DFT results

| formula | space group | theory | computed band gap [eV] |
|---|---|---|---|
| Na₄Sn₃GeP₄ | P3m1 | hybrid DFT (HSE06) | 1.12 |
| Cu₂TeSe₂ | C2 | r2SCAN+rVV10 | 0.00 |